Calculated properties

crystal  symmetry  system  functional  remark  result
Au2SrSi2  I4/mmm  -  r2SCAN meta-GGA  -  gold electric field gradient (V_zz) -5.80 ×10²¹ V/m²; Au quadrupolar asymmetry parameter η_Q 0.00
amorphous tantalum-oxygen (28.6 at.% Ta and 71.4 at.% O)  -  Ag at an interstitial site (Ag(i)), site-to-site average  HSE06 hybrid DFT  this method failed its lab check; a learned potential made the glass; only 2 of 6 sites gave a value  effective Hubbard correlation energy U of the defect in the +1 charge state 3.71 eV; effective Hubbard correlation energy U of the defect in the 0 charge state -0.64 eV
CaSc2O4 (calcium scandate)  Pnma  neutral Sc-site vacancy (V(Sc)), 4c site (0.07, 0.25, 0.39), under Sc-rich conditions  r2SCAN meta-GGA  -  unrelaxed E_form 14.97 eV
Fm-3m Ir(111) on Pn-3m SiC2N4(111)  -  -  r2SCAN+rVV10  this method failed a lab check: work of separation  work of separation W_sep 0.97 J m-2